Calculated properties

DFT (PBEsol) predicts that CsKSbH (P3m1) has an electron effective mass of 0.29 m0.

r2SCAN meta-GGA gives CuAgHgSnSe2Te2 (C2) (remark: without LO-TO splitting) a highest-frequency Γ mode without LO–TO splitting of 204 cm^-1.

DFT (PBEsol) gives Ca3MgAg5La3 (Imm2) an average bond length from Ag to its 8 closest atoms of 3.218 Å.

r2SCAN meta-GGA predicts that B2GaInN4 (I-42m) has an atomic volume of 9.2 A^3/atom.

TASK gives GeTa (P3m1) an average DOS within approximately ±0.2 eV of the Fermi level of 0.514 states/eV per atom.

PET-OMat-S (machine-learned potential) gives TaPt8 (I4/mmm) (+0.8% uniaxial strain along [100]) a lowest zone-centre optic mode frequency (negative when imaginary) of 86.15 cm^-1.

MACE-MPA-0 (machine-learned potential) gives Hg2Mg2Se3Te (R3m) ((11-20)-plane biaxial strain: +2%, cell clamped out of plane) a strain energy Es of 6.526 meV atom⁻¹ and a half-trace of the in-plane stress tensor (compression negative) of 1.627 GPa.

r2SCAN meta-GGA predicts that BiO4Rb2Sb (C2) (+3% uniaxial deformation along [100]) has an ε(0) of 10.8.

DFT-LDA gives AuBa2CoN (P4/mmm) an average DOS within approximately ±0.2 eV of the Fermi level of 0.428 states/eV per atom.

G0W0+BSE gives hcp Ar (P63/mmc) (at 2 GPa) a binding energy of the first direct exciton of 1.811 eV, an excitation energy of the lowest-lying bright excitonic state of 11.63 eV and an index of refraction n at a wavelength of 589 nm accounting for electron-hole attraction of 1.425. Measurements on Ar (fcc, Fm-3m) at ambient pressure find an exciton binding energy of 2.36 eV (Wannier series Rydberg from n>1 states; n=1 exciton deviates, exciton series spectra). Measurements on Ar (solid, Fm-3m) at ambient pressure find a refractive index of 1.291 (at 589 nm, 20 K).

r2SCAN meta-GGA gives AlGa3N3Sb (Cm) (cell parameters taken from In3AlN3Sb) a lowest zone-centre optic mode frequency (negative when imaginary) of -65.25 cm^-1.

HSE06 hybrid DFT predicts that CdHg3Te5Zn (R3m) has an atomic volume of 34.0 A^3/atom.

DFT (PBEsol) predicts that WZrSi2 (P21/m) (on the lattice of WTiSi2) has an electrical resistivity at 300 K of 58.5 micro-ohm cm.

HSE06 hybrid DFT gives LiZrRuBi (F-43m) (on the lattice of LiZrRuSb) a computed Eg^dir of 2.132 eV.

CHGNet 0.3.0 (machine-learned potential) predicts that CdIr2Sn2 (P-3m1) (+2% biaxial strain in the (0001) plane) has an atomic volume of 20.4 A^3/atom.

HISS predicts that Au2CsPSe4 (I222) (at 1.5 GPa) (remark: without LO-TO splitting) has a highest-frequency Γ mode without LO–TO splitting of 469 cm^-1.